Calculated properties

crystal & system & functional & remark & result \\
\hline
OH-terminated amorphous SiO$_2$ (4.1 OH/nm²) & reaction O-H* + (O)2WCl3* → (O)3WCl2* + HCl (later ligand exchange; following O-H* + WCl5 → O-WCl4* + HCl and then O-H* + O-WCl4* → (O)2WCl3* + HCl; the grafted W is bonded to two O of the surface), in-plane supercell area 1.45 nm² & r2SCAN+rVV10 & this method missed its lab check on barriers; may be largely strain; one patch of a glass that a learned potential made & activation energy 1.21 eV; reverse reaction barrier relative to the adsorbed product state 0.40 eV \\
amorphous InGaZnO$_4$ quenched at 3 K/ps & O atom (bonded to 1 In, 1 Ga and 1 Zn at 1.83 to 2.10 Å), non-defective cell, melt-quench realization 7 & LAK on r2SCAN geometries & such values missed their lab check; a learned potential made the glass & C_Q(¹⁷O) 4.42 MHz \\